DFT results

B3LYP-D4/C-PCM run on third transition state in the aqueous cleavage of the B-N bond of B(NH2)2-NHB(NH2)2 (a cluster model of boron nitride) by HF, 3 further explicit waters, etchant at 1 mol/L, associative path; at this point: H transfer finished: d(B–N) for the bond to the leaving group = 1.609 angstrom, imag. freq. (abs. value) = 890 cm-1
B3LYP-D4/C-PCM run on second intermediate in the aqueous cleavage of the B-N bond of B(NH2)(OH)-NHB(NH2)2 (a cluster model of boron nitride) by water, 3 further explicit waters, in pure water, associative path; at this point: adduct finished: d(B–N) for the bond to the leaving group = 1.501 angstrom